First-principles data

Crystal, Symmetry, Theory, Calculated minimum direct band gap [eV]
AgGa3As2Se2, P-4m2, CAM-B3LYP, 3.256